Simulation summary

PET-OMat-S (machine-learned potential) run on MnCaSiCO6 [R3] finished: compression modulus = 77 GPa
GGA-PBEsol run on VIr [P21/m] finished: computed E_gap = 0.0 eV